Simulation summary

Q: What does ωB97X-D3(BJ) give for gaseous WSCl4⁻ (doublet, anion of: tetrachlorosulfidotungsten)?
A: The zero-point energy is 0.185 eV, the lowest normal-mode frequency (harmonic) is 54 cm^-1 and the highest harmonic frequency is 588 cm^-1.

Task: estimate the ωB97X-D3(BJ) result for gaseous Mo(acac)⁻ (quintet, anion of: (acetylacetonato)molybdenum) (remark: a ground state's spin is unsure).
Answer: zero-point energy 3.007 eV

Task: estimate the ωB97X-D3(BJ) result for gaseous CH2ClBr⁺ (doublet, cation of: bromochloromethane).
Answer: zero-point energy 0.789 eV, lowest normal-mode frequency (harmonic) 239 cm^-1 and highest harmonic frequency 3270 cm^-1

Task: estimate the ωB97X-D3(BJ) result for gaseous CoCl2(C2H4)⁺ (quintet, cation of: dichloro(ethylene)cobalt) (remark: a ground state's spin is unsure).
Answer: zero-point energy 1.533 eV

Task: estimate the ωB97X-D3(BJ) result for gaseous Ta(O)H2⁻ (singlet, anion of: dihydridooxotantalum) (remark: a ground state's spin is unsure).
Answer: zero-point energy 0.336 eV

Task: estimate the ωB97X-D3(BJ) result for gaseous AlH2(OH2) (name: aquadihydridoaluminium).
Answer: zero-point energy 1.011 eV, lowest normal-mode frequency (harmonic) 132 cm^-1 and highest harmonic frequency 3902 cm^-1

Q: What does ωB97X-D3(BJ) give for gaseous Ga(CF3)3⁻ (doublet, anion of: tris(trifluoromethyl)gallium)?
A: The zero-point energy is 1.075 eV.

Q: What does ωB97X-D3(BJ) give for gaseous IrBr(CO)3 (name: bromotricarbonyliridium)?
A: The zero-point energy is 0.722 eV, the lowest normal-mode frequency (harmonic) is 44 cm^-1 and the highest harmonic frequency is 2277 cm^-1.

Q: What does ωB97X-D3(BJ) give for gaseous BiMe⁻ (doublet, anion of: methylbismuth)?
A: The zero-point energy is 0.920 eV, the lowest normal-mode frequency (harmonic) is 421 cm^-1 and the highest harmonic frequency is 3122 cm^-1.

Task: estimate the ωB97X-D3(BJ) result for gaseous Ru(acac)2(CO)2 (name: bis(acetylacetonato)dicarbonylruthenium).
Answer: zero-point energy 6.710 eV

Q: What does ωB97X-D3(BJ) give for gaseous InMe2(NMe2) (name: (dimethylamido)dimethylindium)?
A: The zero-point energy is 4.164 eV.

Q: What does ωB97X-D3(BJ) give for gaseous BH2(OiPr) (name: isopropoxyborane)?
A: The zero-point energy is 3.290 eV.